Computed values

When Ag2LiBr3 in Cmmm is calculated with WC, the Θ_D (elastic) is 177.2 K.
We ran PET-OMAD-S (machine-learned potential) on Ti2ZrMo2N5 in C2/m and found that its Θ_D (elastic) is 509.5 K.
We ran MACE-MPA-0 (machine-learned potential) on Sc2GeSiO7 in Cm and found that its Θ_D (elastic) is 580.3 K.
When In3PAs2 in Imm2 is calculated with DFT (PBEsol) (remark: doubtful), the Θ_D (elastic) is 244.9 K.